Simulation summary

| Crystal | Space group | Theory | Result |
|---|---|---|---|
| Sn12YLa3 | P4/mmm | r2SCAN meta-GGA | volume per atom 27.2 Å^3/atom |
| Mg2Rh3P | R-3m | r2SCAN meta-GGA | V_zz at the P nucleus -4.62 ×10²¹ V/m²; quadrupole asymmetry parameter for phosphorus 0.00 |
| AgCu7 | P4/mmm | r2SCAN meta-GGA | closest Cu–Cu contact distance 2.50 Å; minimum Cu–Ag interatomic distance 2.61 Å |
| Hf2PtAl3 | R-3m | r2SCAN meta-GGA | density of states at the Fermi energy 0.35 per eV per atom |
| ordered Mg0.5Zn0.5Te | P3m1 | r²SCAN+rVV10 | ΔE(VB1–VB2) 0.00 eV |
| VRb2O3 | Cmcm | r²SCAN+U | magnetization 0.11 T |
| Li3TiV2O6 | P-1 | r²SCAN+U | Ti 3d orbital occupancy per atom 2.0; DOS-weighted average of E − E_VBM over occupied Ti 3d states -5.96 eV; V 3d orbital occupancy per atom 3.4; DOS-weighted average of E − E_VBM over occupied V 3d states -2.18 eV; O 2p orbital occupancy per atom 5.1; DOS-weighted average of E − E_VBM over occupied O 2p states -5.03 eV |
| Ga4AuPd3 | R3 | r2SCAN meta-GGA | real part of the relative permittivity at 633 nm 1.2; absorptive part ε_2 of the complex permittivity for 633 nm light 33 |
| Al2ZnBa | R3m | r2SCAN meta-GGA | magnitude of e²qQ/h at the Zn site 11.0 MHz; max. NQR freq. (Zn) 3.30 MHz |
| SnSc2K2S6 | C2/m | r²SCAN+rVV10 | average partial charge on potassium by Bader partitioning 0.82 e; average partial charge on scandium by Bader partitioning 1.89 e; average partial charge on tin by Bader partitioning 1.73 e; average partial charge on sulfur by Bader partitioning -1.19 e |
| Mo2P3O11 | C2 | r²SCAN+U | energy separation to the next valence band of the same spin 0.10 eV |
| Ga3AuCu4Y2 | P-4m2 | r2SCAN meta-GGA | bulk modulus B_0 108 GPa |